Calculated properties

Crystal & Space group & Method & Remark & Sn3Cl8–Ge3Cl8 mixing energy (P21/c endmembers as reference) [meV atom⁻¹] \\
\hline
triclinic ordered Sn1.5Ge1.5Cl8 & P1 & r2SCAN & doubtful: it includes the strain energy of another functional's geometry & 11.49 \\